| formula | space group | functional | remark | result |
|---|---|---|---|---|
| calcium digermanide on a germanium(111) substrate | - | r²SCAN | - | interface energy 0.136 J/m² |
| Im-3m V(100) on Pm-3m RuAl(100), fit 3 | - | r²SCAN+rVV10 | - | work of separation 8.50 J/m²; shortest distance across 2.52 Å; contact potential -0.418 eV |
| fcc platinum(110)/α-SrTa2O6(100) | - | r²SCAN+rVV10 with HSE06 band edges | this method failed a lab check: a barrier's change between two metals on one substrate | electron barrier 1.55 eV; hole barrier 3.26 eV |
| silica(100) (I-42d)/rhombohedral magnesium titanate (10-14) junction, lattice match 2 | - | r²SCAN+rVV10 | - | work of separation 1.84 J/m²; shortest distance across 1.62 Å; interface dipole 0.240 eV |
| iron(110)/rutile-type germanium dioxide (110) stack | - | r²SCAN+rVV10 | this method failed a lab check: a work of adhesion's change between two substrates | work of separation 1.96 J/m²; work of adhesion (at most twice the metal's surface energy) 1.96 J/m²; contact angle 108 degrees |
| double perovskite Sr2InSbO6 | - | r²SCAN | - | magnetic moment 0.00 μB/atom |
| Ta3C2 | Fddd | r²SCAN | - | bulk modulus 273 GPa |
| fluorite calcium fluoride (110)/tetragonal zinc fluoride (110) junction | - | r²SCAN+rVV10 | - | work of separation 0.724 J/m²; shortest distance across 1.92 Å; interface dipole -2.10 eV |
| tetragonal tin dioxide (100) covered by trigonal silica(10-10) | - | r²SCAN+rVV10 with HSE06 band edges | - | valence offset (film less substrate) -0.368 eV; conduction offset (film less substrate) 4.64 eV |
| orthorhombic Hf3AlN(001)/hexagonal gallium nitride (11-20) junction | - | r²SCAN+rVV10 | this method failed a lab check: work of separation | work of separation 2.65 J/m² |
| Ca3Ta4O12 | R32 | r²SCAN | - | volume 12.7 Å³/atom |
| cubic sodium chloride (100)/orthorhombic magnesium dititanate (001) junction | - | r²SCAN+rVV10 | - | work of separation 0.393 J/m²; shortest distance across 2.37 Å; interface dipole 0.120 eV |
| P42/nmc ZrO2(101) on P63/mmc MoTe2(0001) | - | r²SCAN+rVV10 with HSE06 band edges | - | valence offset (film less substrate) -2.77 eV; conduction offset (film less substrate) 1.71 eV |
| Heusler Ru2TiAl | - | r²SCAN | - | magnetic moment 0.00 μB/atom |
| tetragonal InGaSb2(100) [zincblende (110)]/cubic cadmium telluride (110) junction | - | r²SCAN+rVV10 | - | work of separation 0.917 J/m²; shortest distance across 2.71 Å; interface dipole -0.0372 eV |
| orthorhombic magnesium silicon nitride (010)/cubic carbon(110) junction | - | r²SCAN+rVV10 | - | shortest distance across 1.44 Å |
| cubic lanthanum tristannide (100)/cubic sodium fluoride (100) junction, lattice match 2 | - | r²SCAN+rVV10 | - | shortest distance across 2.68 Å; interface dipole 1.74 eV |
| orthorhombic SrGd2O4(001) covered by trigonal lanthanum oxide (0001) | - | r²SCAN+rVV10 with HSE06 band edges | 4f levels left out | valence offset (film less substrate) 0.257 eV; conduction offset (film less substrate) 0.444 eV |
| PtRu on amorphous ZrO2 | - | r²SCAN with HSE06 band edges | a learned potential made the glass; doubtful | hole barrier 3.15 eV |
| L12 ScRh3(111)/cubic calcium sulfide (100) junction, lattice match 2 | - | r²SCAN+rVV10 | - | shortest distance across 2.47 Å; interface dipole 1.79 eV |
| Ru2VGe | Fm-3m | r²SCAN | - | shear modulus 120 GPa; Young's modulus 311 GPa |
| rhombohedral boron subarsenide (0001) covered by trigonal zirconium disulfide (0001) | - | r²SCAN+rVV10 with HSE06 band edges | - | valence offset (film less substrate) 1.73 eV; conduction offset (film less substrate) 0.0118 eV |
| cubic cesium bromide (110)/rhombohedral RbLuSe2(0001) junction, lattice match 2 | - | r²SCAN+rVV10 | - | work of separation 0.316 J/m²; shortest distance across 3.19 Å; interface dipole 1.89 eV |
| calcium on a gallium phosphide (001) substrate | - | r²SCAN with HSE06 band edges | this method failed a lab check: a barrier's change between two contacts on one III–V crystal; this method failed a lab check: a barrier's change between two nitrides or other such compounds on Si or Ge | electron barrier 0.696 eV; hole barrier 1.54 eV |